DFT results

According to DFT-r2SCAN, In2CuAu3Sn3 (P3m1) has a density of states within about 0.4 eV of the Fermi level of 0.332 states/eV per atom.
At the DFT-HSE06 level, TiMo3(010) surface (Immm, no. 71) (slab thickness = 8.8 Å) (remark: doubtful: it includes the strain energy of another functional's geometry) shows a surface energy of 2.94 J/m².
According to DFT-HSE06, O_{N} (site 1 of 4) in ordered Sc0.125In0.375Al0.5N (C2, no. 5) (1 of 16 replaced) has a theoretical widest gap near the Fermi level of 2.453 eV and a theoretical gap between filled and empty levels of 0.000 eV.
At the TM level, HfSn2S6 (C2/m) (remark: doubtful: it includes the strain energy of another functional's geometry) shows an energy of formation of -0.90 eV per atom.
According to DFT-PBEsol, Na2ZrTeO6(11-20) surface (R-3, no. 148) (slab thickness = 5.5 Å) has an ionization potential of 6.02 eV.
At the DFT-PBEsol level, La5As4Bi(11-20) surface (R-3m, no. 166) (slab thickness = 8.7 Å) shows an electron affinity of 3.14 eV.
According to r²SCAN+D3(BJ)+SOC, SrAsH(110) surface (P2_1/m, no. 11) (slab thickness = 9.5 Å) has a theoretical smallest direct gap of 1.209 eV.
At the DFT-HSE06 level, RhPt2Zn(10-10) surface (R-3m, no. 166) (slab thickness = 7.9 Å) shows a theoretical band gap of 0.00 eV.
At the DFT-r2SCAN level, HfTiMoC2N (Imm2, no. 44) shows a density of states within about 0.4 eV of the Fermi level of 0.353 states/eV per atom and an energy of mixing from Hf2MoC2N and Ti2MoC2N in the Imm2 structure of 2.612 meV/atom.
According to WC, Mn_{Si} (site 2 of 4) in 8H-SiC (3.12% Mn doping) has a net spin moment of the cell of 3 μB and a largest spin moment on one atom of 2.827 μB.
At the DFT (LDA) level, a (100) thin film of SrScIn (around 7 Å in thickness, indices relative to the ordered structure's axes, outermost In exchanged for Al) shows a density of states within about 0.2 eV of the Fermi level of 1.137 states/eV per atom.
According to SOGGA11, famatinite Cu3SbS4 (I-42m) has a density of states within about 0.4 eV of the Fermi level of 0.296 states/eV per atom.
At the DFT-HSE06 level, Zr2PbC (P6_3/mmc, no. 194) (remark: doubtful: it includes the strain energy of another functional's geometry) shows an energy of formation of -0.83 eV per atom.
According to DFT-PBEsol, V_{Ba}[0] in BaLaNO (Pmc2_1, no. 26) (32-atom supercell, referenced to the pure elements) has a defect formation energy of 4.76 eV.
According to HISS, La2PdAl2(110) surface (C2/m, no. 12) (slab thickness = 8.4 Å) (remark: doubtful: it includes the strain energy of another functional's geometry) has a surface energy of 1.09 J/m².
At the optPBE-vdW level, V_{Co}[0] (next to 4 Al and 4 Ga) in ordered CoGa0.25Al0.75 (Pmmm, no. 47) (32-site supercell) shows a density of states within about 0.4 eV of the Fermi level of 0.481 states/eV per atom.